We ran rev-vdW-DF2 on Ta(N(CH3)2)4(NH2) adsorbed on N-terminated ε-TaN(10-11) (remark: some starts fell apart, so it may be short-lived) and found that its closest Ta(ads)–N(surf) contact is 2.06 Å, its minimum Ta-Ta bond length between adsorbate and surface is 2.98 Å, its closest N(ads)–Ta(surf) contact is 2.29 Å, its intra-adsorbate C–H bond length is 1.14 Å, its longest intra-adsorbate Ta-N bond length is 2.33 Å and its longest intra-adsorbate C-N bond length is 1.48 Å.
When D022 TaNi$_{3}$ in I4/mmm, tetragonal is calculated with TASK (remark: not checked against measurements), the product of bulk resistivity and electron mean free path for current along a, with constant mean free path is 12.7 ×10⁻¹⁶ Ω m², the (ρ₀λ)_c, constant mean free path is 14.9 ×10⁻¹⁶ Ω m² and the direction-averaged ρ₀λ product (constant mean free path approximation) is 13.4 ×10⁻¹⁶ Ω m².
We ran transition-state theory on ωB97M-V//r2SCAN+rVV10 on the reaction O-H* + HfCp(NMe2)3 → O-Hf(C5H5)(NMe2)2* + HNMe2 (HfCp(NMe2)3 = (cyclopentadienyl)tris(dimethylamido)hafnium) at a full inhibitor layer of ethanol (bound by EtOH + OH* → C2H5O* + H2O; 5.9 per nm²) on amorphous HfO$_{2}$ surface with an OH density of 6.7 nm⁻² (A = 1.19 nm², P = 10 Pa) (remark: not checked against measurements; a surface atom is drawn up, over an unknown barrier; an unconfirmed saddle; one patch of a glass that a learned potential made; with estimated vibrations) and found that its activation energy for reaction out of the adsorbed state from the Arrhenius equation at 250 °C is 2.42 eV, its log10 of the forward rate constant from the adsorbed state (s⁻¹) at 250 °C is -15.2, its lg(k$_{rev}$/s⁻¹), T = 250 °C is 7.6 and its log10 of the fraction of impinging molecules that react at 250 °C is -26.8.
When $\mathrm{Ge_{Si}}$ in alpha-quartz silicon(IV) oxide in P3$_{2}$21, trigonal (atoms exchanged with reservoirs of the pure elements) is calculated with rev-vdW-DF2 with HSE06 band edges (remark: not checked against measurements), the formation energy ΔE$_{f}$ with the Fermi level at the center of the bandgap is 3.79 eV and the ground-state defect charge for E$_{F}$ − E$_{V}$ = E$_{g}$/2 is 0.00 e.
When the gas-phase reaction WHCl5 → WCl5 + H is calculated with ωB97M(2)//PBE0-D3(BJ) (remark: not checked against measurements; spin-orbit coupling is treated only roughly), the bond dissociation enthalpy (BDE) at 298 K is 139.9 kJ mol⁻¹.
When the fcc Cu(111) / ThSi2-type LaSi2(100) junction (listed from the bottom up, matched at 22:2 surface cells, strained by up to 2.5%, each crystal's close-packed rows turned from the last one's by 12°) is calculated with LAK + Landauer transport (remark: the same calculation in r2SCAN missed its lab check on sharp joins of pure metals; an idealized interface), the areal resistance is 1.50 fΩ m², the average probability that an electron coming from the lower Cu is reflected is 69.8 %, the mean R for electrons entering the interface from the upper LaSi$_{2}$ is 31.6 % and the area-normalised Landauer conductance, G/A is 0.3368 ×10¹⁵ S/m².
We ran r2SCAN+rVV10 on the reaction AlEt3 → C6H14Al* + H* (by C-H scission; AlEt3 = triethylaluminium) at a full inhibitor layer of aniline (bound by aniline → C6H6N* + ½ H2; 2.6 per nm²) on bare molybdenum(110) (in-plane cell area 1.54 nm²) and found that its reacting C–H bond distance at the saddle point is 1.94 Å, its reacting H–Mo bond distance at the saddle point is 1.97 Å and its reacting C–Mo bond distance at the saddle point is 3.88 Å.
We ran r2SCAN ΔSCF on r2SCAN+rVV10 geometries on a Cl atom (bonded to 2 Zr of the surface) of reacted AlCl3 (split into AlCl2 (on O and Zr) and Cl (on Zr)) on clean m-ZrO$_{2}$($\bar{1}$11) (adsorbed at an areal density of 0.75/nm²) (remark: its lab check passed, but had no case like this; other products may be lower) and found that its chlorine 2p3/2 ionisation energy referred to the adsorbate-free surface's vacuum level after calibration against a single measured line is 203.26 eV.